When Na2FeGe2O6 (Fdd2) is calculated with PBE+U, the net magnetic moment μ is 0.36 μB/atom.
We ran PBE on an atomically thin sheet of SbVTe4 (uniaxial ΔL/L0 = +3% along the in-plane direction orthogonal to a shortest lattice vector) and found that its net magnetic moment μ is 0.19 μB/atom.
We ran r2SCAN on Rb2Co3S4 (Fmmm) and found that its net magnetic moment μ is 0.33 μB/atom.
We ran PBEsol on Fe (iron) (Im-3m) and found that its net magnetic moment μ is 2.12 μB/atom. Experiment gives it a saturation moment per atom of 2.22 μB (from saturation magnetisation).
When MnAu2 (I4/mmm) is calculated with r2SCAN, the net magnetic moment μ is 1.40 μB/atom. Experiment gives it a saturation moment per atom of 1.13 μB (tetragonal, in a saturating field, field-induced ferromagnetic state, fields up to 300 kOe, pulsed-field magnetization).
We ran PBEsol on Fe2CoNi (P4mm) (+1.5% uniaxial strain along [110]) and found that its net magnetic moment μ is 1.92 μB/atom.
We ran PBEsol on Mg2Cu3O5 (Imm2) (remark: doubtful) and found that its net magnetic moment μ is 0.27 μB/atom.
When Fe3CoB4 (Pm) (-2% [001] uniaxial strain) is calculated with r2SCAN, the net magnetic moment μ is 0.66 μB/atom.
We ran PBEsol on Na2Cu2TeO6 (C2/m) (+1.5% [001] uniaxial strain) and found that its net magnetic moment μ is 0.00 μB/atom.
We ran PBE on Mn3CoSi4 (R3) and found that its net magnetic moment μ is 0.23 μB/atom.
When HfVO4 (I-4m2) (ferromagnetic (001) planes stacked antiferromagnetically) is calculated with PBEsol, the net magnetic moment μ is 0.00 μB/atom.
We ran r2SCAN on Mn3Ga (P21/m) (remark: doubtful: the run may have ended in a false, metastable or unconverged electronic or spin state) and found that its net magnetic moment μ is 0.00 μB/atom. In the lab, Mn3Ga (D022, I4/mmm) shows a saturation moment per atom of 0.26 μB.
When FePtNi2 (P2/m) is calculated with LAK, the net magnetic moment μ is 1.28 μB/atom.
We ran PBE+U on Y2Co2O3S3 (P-4m2) and found that its net magnetic moment μ is 0.41 μB/atom.
We ran PBE on CrFe3O6 (R3) (+2% (0001) biaxial strain) and found that its net magnetic moment μ is 0.20 μB/atom.
We ran PBE on V2SSe3 (P3m1) (on the lattice of W2SSe3) and found that its net magnetic moment μ is 0.29 μB/atom.
We ran PBE+D3(BJ) on VPtS4 (P2/m) (same cell size and shape as VPtSe4) and found that its net magnetic moment μ is 0.19 μB/atom.
We ran r2SCAN on Ba4Co2O7 (Cmce) and found that its net magnetic moment μ is 0.00 μB/atom.
We ran PBEsol on Zr2VRu3Si3 (Amm2) and found that its net magnetic moment μ is 0.13 μB/atom.
We ran LDA+U on Bi2RuFeO6 (R3) and found that its net magnetic moment μ is 0.59 μB/atom.
When Co3Pd2Ni3 (Pm) (+2% (001) biaxial strain) is calculated with r²SCAN+rVV10, the net magnetic moment μ is 1.11 μB/atom.
We ran PBE+U on LiMnO2 (P2/c) and found that its net magnetic moment μ is 0.00 μB/atom.
We ran LAK on MnSiN2 (manganese silicon nitride) (Pna21) (-1% (010) biaxial strain) and found that its net magnetic moment μ is 0.00 μB/atom.
We ran PW91 on MnFeCo2 (P4/mmm) and found that its net magnetic moment μ is 2.25 μB/atom.
When NaCrO2 (C2/m) (-3% biaxial strain in the (001) plane) is calculated with PBEsol, the net magnetic moment μ is 0.00 μB/atom.
When TaCo2Sn (Fm-3m) is calculated with LDA (VWN) (remark: doubtful: the smearing may have much effect on the result), the net magnetic moment μ is 0.28 μB/atom.
We ran PBEsol on Mn2Ni4MgGa (R-3m) and found that its net magnetic moment μ is 1.04 μB/atom.
We ran PBE on Co3NiCu3Zn (P-6m2) and found that its net magnetic moment μ is 0.62 μB/atom.
We ran PBEsol on Li2MnF4 (Cmmm) and found that its net magnetic moment μ is 0.71 μB/atom.
When K3NaMnO4 (C2/c) is calculated with PBE+U, the net magnetic moment μ is 0.00 μB/atom.
When L10 NiFe (P4/mmm) is calculated with PBE, the net magnetic moment μ is 1.61 μB/atom. When Fe0.5Ni0.5 (alloy, Fm-3m) is measured, the saturation moment per atom is 1.56 μB (single crystal, 300 K, disordered, volume magnetization).
When MnCoTe2S2 (Pm) (+3.6% (001) biaxial strain) is calculated with PBE (remark: doubtful), the net magnetic moment μ is 0.33 μB/atom.